When CdPt₃ (Cmmm) is calculated with hybrid DFT (HSE06), the electronic density of states near the Fermi level (within about 0.2 eV) is 0.627 states/eV per atom and the average vF is 5.645 10⁵ m/s.
When L21 AlNi₂Ta (using the HfNi₂Al cell parameters) is calculated with DFT (PBEsol), the net magnetization is 0.00 μB/atom.
We ran DFT (r2SCAN) on Ag₂InYSr₂Se₆ (Cm) (remark: doubtful: this method may have relaxed the cell to another structure than the given one) and found that its directional harmonic mean hole mass ⟨1/mh*⟩⁻¹ is 0.369 mₑ.
We ran DFT (r2SCAN) on CuWNi₂ (P4/mmm) (remark: without LO-TO splitting) and found that its highest Γ-point phonon frequency is 272 cm^-1.